Simulation summary

## isolated system of one neutral cadmium atom and one neutral platinum atom, ΔE = E_pair − ΣE_atom, lowest electronic state identified
scalar-relativistic PBE0 results
remark: not checked against measurements
interaction energy ΔE_int at 0.4 Å: 8260.6 eV
interaction energy ΔE_int at 0.45 Å: 5737.5 eV
interaction energy ΔE_int at 0.5 Å: 4110.7 eV
interaction energy ΔE_int at 0.6 Å: 2262.0 eV
interaction energy ΔE_int at 0.7 Å: 1297.9 eV
interaction energy ΔE_int at 0.8 Å: 761.4 eV